Computed values

We ran DFT-PBEsol on Cd2CsPbRbSe4 (Cm) and found that its ΔE_mix vs. C2/m Rb2PbCd2Se4 and C2/m Cs2PbCd2Se4 is 1.556 meV/atom.